DFT results

* monoclinic ZrO2, Te on the O site (Te_O), on the O site with 4 Zr neighbours at a mean 2.21 Å, net spin 0 μB at charge +6 and 1 μB at charge +5: HISS (remark: it has rearranged away from the named sites; one charge is never the lowest (negative U); an unsure charge correction; such values missed their lab check) vertical emission energy for recombination of a conduction band electron with the defect in charge state +6 1.56 eV, vertical absorption energy for exciting an electron from the defect at charge +5 to the conduction band 5.91 eV
* monoclinic HfO2 (P21/c), interstitial C, net spin 1 μB at charge +1 and 0 μB at charge 0: HISS (remark: such values missed their lab check) vertical emission energy for recombination of a conduction band electron with the defect in charge state +1 0.55 eV, vertical absorption energy for exciting an electron from the defect at charge 0 to the conduction band 3.82 eV
* 4H-SiC (P63mc), In on the Si site (In_Si), on the hexagonal site of Si, net spin 1 μB at charge 0 and 0 μB at charge -1: HISS (remark: such values missed their lab check) vertical emission energy for recombination of a conduction band electron with the defect in charge state 0 2.69 eV, vertical absorption energy for exciting an electron from the defect at charge -1 to the conduction band 3.46 eV, vertical emission energy for radiative hole capture at charge state -1 0.22 eV, optical ionization energy (vertical) for hole detrapping from charge 0 0.99 eV
* HfZrO4 (Pc), Cu on Hf's site, net spin 2 μB at charge -1 and 1 μB at charge -2: HISS (remark: such values missed their lab check) vertical emission energy for recombination of a conduction band electron with the defect in charge state -1 3.73 eV, vertical absorption energy for exciting an electron from the defect at charge -2 to the conduction band 5.90 eV
* Si, As–C complex (As_Si–C_Si), net spin 1 μB at charge 0 and 0 μB at charge -1: DD-r2SCAN (remark: the pair isn't bound at some charges; such values missed their lab check) vertical emission energy for recombination of a conduction band electron with the defect in charge state 0 0.11 eV, vertical absorption energy for exciting an electron from the defect at charge -1 to the conduction band 0.38 eV, vertical emission energy for radiative hole capture at charge state -1 0.76 eV, optical ionization energy (vertical) for hole detrapping from charge 0 1.03 eV
* β-Si3N4 (P63/m), Mg on Si's site next to a vacancy of N, on the N site with 3 Si neighbours at a mean 1.73 Å, net spin 1 μB at charge 0 and 0 μB at charge -1: DD-r2SCAN (remark: one charge is never the lowest (negative U); such values missed their lab check) vertical emission energy for recombination of a conduction band electron with the defect in charge state 0 3.59 eV, optical ionization energy (vertical) for hole detrapping from charge 0 3.36 eV
* AlN, C on the N site (C_N), net spin 0 μB at charge +3 and 1 μB at charge +2: HISS (remark: one charge is never the lowest (negative U); a lower electronic state was found; the spin is unsure; such values missed their lab check) vertical emission energy for recombination of a conduction band electron with the defect in charge state +3 4.14 eV, optical ionization energy (vertical) for hole detrapping from charge +3 2.48 eV
* GaAs, As antisite on the Ga site (As_Ga), net spin 0 μB at charge +2 and 1 μB at charge +1: DFT (r2SCAN) (remark: such energies were too low in their lab check) vertical emission energy for recombination of a conduction band electron with the defect in charge state +2 0.60 eV, vertical absorption energy for exciting an electron from the defect at charge +1 to the conduction band 0.89 eV, vertical emission energy for radiative hole capture at charge state +1 0.07 eV, optical ionization energy (vertical) for hole detrapping from charge +2 0.36 eV
* GaN, interstitial Ag (Ag_i), net spin 1 μB at charge +2 and 0 μB at charge +1: hybrid DFT (HSE06) (remark: such energies were too low in their lab check) vertical emission energy for recombination of a conduction band electron with the defect in charge state +2 2.47 eV, optical ionization energy (vertical) for hole detrapping from charge +2 0.75 eV
* alpha-Al2O3 (R-3c), Y on Al's site, net spin 1 μB at charge +1 and 0 μB at charge 0: hybrid DFT (HSE06) (remark: such energies were too low in their lab check) vertical emission energy for recombination of a conduction band electron with the defect in charge state +1 6.05 eV, optical ionization energy (vertical) for hole detrapping from charge +1 2.07 eV
* monoclinic Ga2O3, N on the O site (N_O), on the O site with 4 Ga neighbours at a mean 2.01 Å, net spin 1 μB at charge 0 and 0 μB at charge -1, in a metastable form at charge 0: DFT (r2SCAN) (remark: such energies were too low in their lab check) vertical emission energy for recombination of a conduction band electron with the defect in charge state 0 0.73 eV
* diamond (C), Fe on a lattice site (Fe_C), net spin 0 μB at charge 0 and 1 μB at charge -1: HISS (remark: such values missed their lab check) vertical emission energy for recombination of a conduction band electron with the defect in charge state 0 1.53 eV, vertical absorption energy for exciting an electron from the defect at charge -1 to the conduction band 2.12 eV, vertical emission energy for radiative hole capture at charge state -1 3.90 eV, optical ionization energy (vertical) for hole detrapping from charge 0 4.49 eV
* wurtzite ZnO, K on Zn's site, net spin 1 μB at charge 0 and 0 μB at charge -1: DD-r2SCAN (remark: such values missed their lab check) vertical emission energy for recombination of a conduction band electron with the defect in charge state 0 1.46 eV, optical ionization energy (vertical) for hole detrapping from charge 0 1.89 eV
* low quartz (SiO2), As on the O site (As_O), net spin 0 μB at charge +3 and 1 μB at charge +2: DD-r2SCAN (remark: it has rearranged away from the named sites; a lower electronic state was found; an unsure charge correction; a lower state was found; such values missed their lab check) vertical emission energy for recombination of a conduction band electron with the defect in charge state +3 5.58 eV, vertical absorption energy for exciting an electron from the defect at charge +2 to the conduction band 9.79 eV, vertical emission energy for radiative hole capture at charge state +2 0.79 eV, optical ionization energy (vertical) for hole detrapping from charge +3 5.00 eV
* hafnon (HfSiO4), O vacancy (V_O), net spin 0 μB at charge 0 and 1 μB at charge -1: DD-r2SCAN (remark: one charge is never the lowest (negative U); such values missed their lab check) vertical emission energy for recombination of a conduction band electron with the defect in charge state 0 0.38 eV, vertical absorption energy for exciting an electron from the defect at charge -1 to the conduction band 3.14 eV, vertical emission energy for radiative hole capture at charge state -1 5.44 eV, optical ionization energy (vertical) for hole detrapping from charge 0 8.20 eV
* zinc-blende SiGe, native Ge interstitial (Ge_i), an ordered alloy, net spin 0 μB at charge +2 and 1 μB at charge +1: hybrid DFT (HSE06) (remark: one charge is never the lowest (negative U); such energies were too low in their lab check) vertical emission energy for recombination of a conduction band electron with the defect in charge state +2 0.21 eV, vertical absorption energy for exciting an electron from the defect at charge +1 to the conduction band 0.38 eV, vertical emission energy for radiative hole capture at charge state +1 0.71 eV, optical ionization energy (vertical) for hole detrapping from charge +2 0.88 eV
* sinoite (Si2N2O), Zn on the Si site (Zn_Si), net spin 3 μB at charge +1 and 2 μB at charge 0, in a metastable form at charge 0: HISS (remark: the spin is unsure; such values missed their lab check) vertical emission energy for recombination of a conduction band electron with the defect in charge state +1 5.33 eV, vertical absorption energy for exciting an electron from the defect at charge 0 to the conduction band 7.42 eV, optical ionization energy (vertical) for hole detrapping from charge +1 2.10 eV
* Ge, Au on a lattice site (Au_Ge), net spin 1 μB at charge 0 and 0 μB at charge -1: DD-r2SCAN (remark: the spin is unsure; such values missed their lab check) vertical emission energy for recombination of a conduction band electron with the defect in charge state 0 0.41 eV, vertical absorption energy for exciting an electron from the defect at charge -1 to the conduction band 0.50 eV, vertical emission energy for radiative hole capture at charge state -1 0.20 eV, optical ionization energy (vertical) for hole detrapping from charge 0 0.29 eV
* zinc-blende InP (F-43m), Ga on P's site, net spin 3 μB at charge +1 and 2 μB at charge 0: DD-r2SCAN (remark: the same atoms are lower as another defect; the spin is unsure; such values missed their lab check) vertical emission energy for recombination of a conduction band electron with the defect in charge state +1 0.72 eV, vertical absorption energy for exciting an electron from the defect at charge 0 to the conduction band 1.27 eV, vertical emission energy for radiative hole capture at charge state 0 0.21 eV, optical ionization energy (vertical) for hole detrapping from charge +1 0.76 eV
* hexagonal La2O3 (P-3m1), La vacancy (V_La), net spin 1 μB at charge 0 and 0 μB at charge -1, in a metastable form at charge 0: HISS (remark: the same atoms are lower as another defect; the host also self-traps holes; such values missed their lab check) vertical emission energy for radiative hole capture at charge state -1 0.08 eV, optical ionization energy (vertical) for hole detrapping from charge 0 2.55 eV
* c-In2O3, Li on the In site (Li_In), on the In site with 6 O neighbours at a mean 2.19 Å, net spin 1 μB at charge -1 and 0 μB at charge -2: hybrid DFT (HSE06) (remark: one charge is never the lowest (negative U); such energies were too low in their lab check) vertical emission energy for recombination of a conduction band electron with the defect in charge state -1 0.05 eV, vertical absorption energy for exciting an electron from the defect at charge -2 to the conduction band 2.12 eV